monoclinic Co2 Hf3 Ta2 (space group C2/m, #12), external pressure of 4 GPa
functional: r²SCAN
volume: 17.0 Å³/atom

Co2NiIr2Al5 (space group P-1), C2/m order
functional: PBEsol
volume: 12.3 Å³/atom